Formula	Symmetry	Case	Functional	Remark	Result
intermetallic Al3Ir	P6_3/mmc	random substitution of iridium by aluminum, 25% of Ir sites, equivalent to 6.2 per 100 total lattice sites, no thermal vibrations, isotropic average	LDA + Kubo-Greenwood on PBEsol geometries	not checked against measurements; the perfect host distorts too; the lattice partly rebuilt itself on relaxing; a cell changed shape, which a film might not allow	residual (zero-temperature) resistivity 125 uOhm cm; residual resistivity per unit defect concentration 20 μΩ cm per % of sites
gas-phase ion-pair formation e⁻ + P(iPr)Cl2 → PCl2⁻ + iPr⁺ + e⁻	-	-	CCSD(T)//ωB97X-D3(BJ)	not checked against measurements	thermodynamic threshold energy at 0 K 8.65 eV
CH3C(C)OH(a) → CH2C(C)OH(a) + H(a) on the Ir(211) facet	-	-	RPBE//rev-vdW-DF2	not checked against measurements	reaction energy at infinite separation of the adsorbed species -0.03 eV
surface reaction SiH2F2* → SiHF2* + H* on the Si-terminated IrSi(011) surface (axes b < a < c)	-	-	harmonic transition-state theory on r2SCAN+rVV10//rev-vdW-DF2	the same calculation in rev-vdW-DF2 missed its lab check on barriers; the path may rise further; only an estimate, as no saddle converged; further bonds break past the saddle	log10 of the forward rate coefficient in s⁻¹ at 200 °C 11.6; log10 of the forward rate coefficient in s⁻¹ at 300 °C 11.6; log10 of the forward rate coefficient in s⁻¹ at 400 °C 11.6; log10(k_rev/s⁻¹) at 300 °C, per site at unit coverages -4.7; reactive sticking coefficient at 300 °C (log10) -0.8
alpha-Al2O3	-	interstitial Pd atom (Pd(i))	r²SCAN	-	palladium Bader net charge at a total defect charge of +2 0.75 e; palladium Bader net charge at a total defect charge of +1 0.27 e; palladium Bader net charge at a total defect charge of 0 -0.37 e; palladium Bader net charge at a total defect charge of -2 -1.49 e
Si(100)-(2×1) surface made up of H–Si–Si–NH2 dimers with all NH2 groups on one side of the row	-	band of the scissor of NH2 bonded to Si (4 modes per cell) at the reacting site before the step N-H* + HfCl4 → N-HfCl3* + HCl, 1.2 nm² supercell	GGA-PBEsol	not checked against measurements; rough, from few k-points	integrated IR absorption intensity per cell, summed over both in-plane polarisations 38 km/mol
SiO2 (amorphous, OH surface density 4.1/nm²)	-	etch step (*O)2SiF2 + HCOOH(g) → (*O)SiF2(OCHO) + *OH (HCOOH breaking the Si-O back bond; once the site has reacted with 1 HF), at the Si atom initially bonded to two F (1.57, 1.58 Å) and two O (1.60, 1.61 Å), 1.61 Å bond cleaved, 1.45 nm² surface cell	RPBE//r2SCAN+rVV10	not checked against measurements; one patch of a glass that a learned potential made; one site of one small amorphous model; the surface is metastable, as it has a lower form	adsorption energy E_ads before reaction (negative = exothermic) -0.21 eV; product energy relative to the separated reactants 0.53 eV; relative energy of the product at the best site found (separated reactants as zero) 0.20 eV
gas-phase dissociation AsH(vinyl) → As(vinyl) + H	-	-	B2GP-PLYP-D3(BJ)//ωB97X-D3(BJ)	not checked against measurements	D_0 2.84 eV
InGaZnO4 (indium gallium zinc oxide)	P2/m	Mg-vacancy pair (Mg(Zn)–V(O)), ordered cation arrangement, O site bonded to 3 In and 1 Zn at 2.12 Å on average, net magnetization 0 μB (q = +2), 1 μB (q = +1)	r²SCAN	one charge is never the lowest (negative U); the pair isn't bound at some charges; such barriers missed their lab check, and real ones can be far lower	height of the crossing point above the initial-state minimum in the configuration coordinate diagram, hole capture at q = +1 0.14 eV
HCN* → CN* + H* on Al/Ni-terminated NiAl(110) with 7.5 preadsorbed Al(CH3) per nm²	-	0.94 nm² surface supercell	harmonic transition-state theory on r2SCAN+rVV10//rev-vdW-DF2	the same calculation in rev-vdW-DF2 missed its lab check on clean surfaces' barriers; the barrier may be too high, as the path starts above the reactants' lowest state; the saddle has no imaginary mode on a rigid slab; the layer rearranges into a higher form than its reference, and a lower one may exist; may be too fast, as any rise to the separated fragments isn't counted	log10(reaction probability per collision from the gas) at 300 °C, site blocking by the layer ignored -15.2
atomic N adsorbed on Si-terminated TaSi2(10-12)	-	-	r2SCAN+rVV10//rev-vdW-DF2	the same calculation in rev-vdW-DF2 missed its lab check; the surface itself rearranges	formation energy relative to NH3(g) and H2(g) -0.44 eV
Si-O bond breaking (Ti silicate cluster: Si(OH)3-OTi(OH)3, etchant: H3PO4, solvent: water)	-	3 extra explicit H2O, [etchant] = 1 M, associative alternative to the lowest pathway found	ωB97M-V/SMD//B3LYP-D4	this method missed its lab check; the metal has fewer neighbors than in many solids, so may react far more easily than its film; the metal may hold too few waters; forms with a further bridge, which can be much lower, were left out	activation free energy at 25 °C (largest rise from the reactants or any earlier minimum) 77.8 kJ mol⁻¹
gaseous Zn(C2H5)(acac)	-	acac: acetylacetonate	PBE0-D3(BJ)	-	μD 2.96 D; ε_HOMO -6.92 eV; calculated HOMO-LUMO gap 5.54 eV; zero-point vibrational energy 465.3 kJ mol⁻¹; S⦵ at 298 K 476 J/(mol K)
O2 adsorbed on Ru/Si-terminated CsCl-type RuSi(110) precovered with 13.4 O per nm²	-	0.97 nm² surface supercell	optB88-vdW//rev-vdW-DF2	the same calculation in rev-vdW-DF2 missed its lab check on clean surfaces; the surface itself rearranges; the layer rearranges into a higher form than its reference, and a lower one may exist; an adsorbed state may be short-lived; it may split as it lands; the layer has a lower arrangement that the search missed; may include a further rebuilding of the surface	ΔE_ads (negative for stable adsorption) -2.59 eV
the gas-phase dissociative ionization e⁻ + Nb(NtBu)H → NbH⁺ + NtBu + 2 e⁻	-	-	r2SCAN-D4//ωB97X-D3(BJ)	not checked against measurements	thermodynamic threshold energy at 0 K 12.51 eV
CHCHCCH2O(a) → CCHCCH2O(a) + H(a) on the Ru(10-11) facet	-	-	harmonic transition-state theory on rev-vdW-DF2	this method missed its lab check on barriers	log10 of the forward rate coefficient in s⁻¹ at 200 °C 6.8; log10 of the forward rate coefficient in s⁻¹ at 300 °C 8.0; log10 of the forward rate coefficient in s⁻¹ at 400 °C 8.8; log10(k_rev/s⁻¹) at 300 °C, per site at unit coverages 5.8